| Crystal | Symmetry | System | Method | Remark | Result |
|---|---|---|---|---|---|
| corundum-type Mg4Ta2O9 | P-3c1 | -1% biaxial strain in the (11-20) plane | rev-vdW-DF2 | - | calculated electronic band gap 4.23 eV |
| AlIn₄P₃As₂ | Imm2 | - | PET-OMAD-S (machine-learned potential) | - | VRH shear modulus G 29.36 GPa; Young's modulus E in the Hill approximation 76.23 GPa; Poisson's ratio ν_H in the Hill approximation 0.298; hardness (Vickers, empirical estimate) 4.434 GPa; longitudinal sound velocity v_l (polycrystalline) 4.620 km/s; S-wave velocity of the polycrystalline material 2.479 km/s |
| B₂NP | Pmn2₁ | - | PET-OMAD-S (machine-learned potential) | - | E_form -0.43 eV per atom |
| Pt₂CrW | Cmmm | - | DFT (r2SCAN) | not the ground state | calculated electronic band gap 0.00 eV |